1. BeTe (F-43m), in shear on (111) along [1-10], other stresses relaxed: r2SCAN smallest beryllium–tellurium separation at maximum stress between atoms that were neighbours at zero strain 2.39 Å, max. Be-Te interatomic distance at max. stress (zero-strain neighbor list) 2.67 Å